| Formula | Case | Method | Aluminum–phosphorus separation along the bond to the leaving group [Å] | Magnitude of the imaginary frequency ν‡ [cm-1] |
|---|---|---|---|---|
| first Al-P hydrolysis transition state (AlP cluster model AlCl2(H2O)-PH2, aqueous) | 3 further explicit waters, in pure water, hydrolysis; at this point: H transfer | B3LYP-D4/C-PCM | 2.377 | 1137 |
| the first transition state in the aqueous oxidation of the Al-P bond of Al(OH)2(H2O)-PH2 (a cluster model of AlP) by H2O2 | 3 further explicit waters, etchant at 1 mol/L, multistep oxidation; at this point: H transfer | B3LYP-D4/C-PCM | 2.401 | 1096 |